DFT results

[r²SCAN+D3(BJ)] MgSn2O3 in Pmmn, sheet, 1 layer: average electron effective mass = 0.78 m_0